DFT results

transition-state theory on r2SCAN+rVV10 run on clean TiN(100), reaction Mo(CO)6 → Mo(CO)5* + CO* at a full inhibitor layer of butanoic acid (bound by nPrCOOH → C4H7O2* + ½ H2; 5.6 per nm²), 1.78 nm² cell, gas at 10 Pa (remark: not checked against measurements; from a constrained structure, not a true saddle; its electronic state is in doubt; the final products' energy is unknown; with estimated vibrations) finished: log10 of the net rate per site in s⁻¹, ignoring competing reactions (150 °C) = -51.2, log10 of the net rate per site in s⁻¹, ignoring competing reactions (250 °C) = -41.8, log10 of the net rate per site in s⁻¹, ignoring competing reactions (350 °C) = -35.3
transition-state theory on r2SCAN+rVV10 run on amorphous HfO2 surface with an OH density of 6.7 nm⁻², reaction O-H* + Hf(NO3)4 → O-Hf(NO3)3* + HNO3 at a full inhibitor layer of butanethiol (bound by BuSH + OH* → C4H9S* + H2O; 3.3 per nm²), less one molecule per cell,, 1.19 nm² cell, gas at 10 Pa (remark: not checked against measurements; a higher saddle may lie on the way; an unconfirmed saddle; one patch of a glass that a learned potential made; with estimated vibrations) finished: log10 of the net rate per site in s⁻¹, ignoring competing reactions (150 °C) = 2.7, log10 of the net rate per site in s⁻¹, ignoring competing reactions (250 °C) = 4.0, log10 of the net rate per site in s⁻¹, ignoring competing reactions (350 °C) = 4.0
r2SCAN+rVV10 run on amorphous SiO2 surface with an OH density of 4.1 nm⁻², reaction O-H* + HfCp(NMe2)3 → O-Hf(C5H5)(NMe2)2* + HNMe2 (HfCp(NMe2)3 = (cyclopentadienyl)tris(dimethylamido)hafnium) at a full inhibitor layer of (dimethylamino)dimethyl(octyl)silane (bound by SiMe2(nOct)(NMe2) + H* → SiC10H23* + C2H7N; 2.8 per nm²), less one molecule per cell,, 1.45 nm² cell (remark: not checked against measurements; one patch of a glass that a learned potential made; the reference layer relaxed to a lower form; the slab has a lower form) finished: reaction energy (from the separated reactants to the adsorbed products) = -0.76 eV
r2SCAN+rVV10 run on bare Cu(111), reaction Ru(EtCp)2 → C14H17Ru* + H* (by C-H scission; Ru(EtCp)2 = bis(ethylcyclopentadienyl)ruthenium) at a full inhibitor layer of thiophene (bound by thiophene → C4H3S* + ½ H2; 4.7 per nm²), less one molecule per cell,, 1.48 nm² cell finished: Bader charge of the reacting Cu atom at the transition state = 0.17 e, Bader charge of the reacting C atom at the transition state = -0.19 e, Bader charge of the reacting H atom at the transition state = -0.12 e
transition-state theory on optB88-vdW//r2SCAN+rVV10 run on W(110) surface covered by half a monolayer of oxygen on triply coordinated sites in a (2×1) pattern, reaction Ru(EtCp)2 → C14H17Ru* + H* (by C-H scission, with the H going to the surface's O; Ru(EtCp)2 = bis(ethylcyclopentadienyl)ruthenium), 1.13 nm² cell, gas at 10 Pa (remark: r2SCAN+rVV10 missed its lab check on sticking probabilities; with estimated vibrations) finished: log10 of the rate constant of the reaction from the adsorbed state in s⁻¹ (250 °C) = 8.8